Simulation summary

## V_O defect in the interface region of a-SiO<sub>2</sub> on a-InGaZnO<sub>4</sub>, distance to interface 2 = 0.1 Å, in a-SiO<sub>2</sub>, nearest neighbors 2 × In, 1 × Si
r2SCAN meta-GGA results
remark: one site in one model; shallow levels aren't counted; a nearby site is lower; a lower state of another sort isn't counted
thermodynamically stable charge state with E<sub>F</sub> at the valence band maximum of amorphous InGaZnO<sub>4</sub>: 2 e
q at E<sub>F</sub> = E<sub>CBM</sub> of amorphous InGaZnO<sub>4</sub>: 0.00 e

## an O vacancy with 2 N in place of 2 O beside it near the interface of amorphous Al2O3 on amorphous InGaZnO4, 5.1 Å into the amorphous Al2O3 from interface 1
r2SCAN meta-GGA results
remark: one site in one model; shallow levels aren't counted; the defect moves or rebonds away from this site; includes a wider rearrangement of the stack
thermodynamically stable charge state with E<sub>F</sub> at the valence band maximum of amorphous InGaZnO<sub>4</sub>: 3 e
q at E<sub>F</sub> = E<sub>CBM</sub> of amorphous InGaZnO<sub>4</sub>: 0.00 e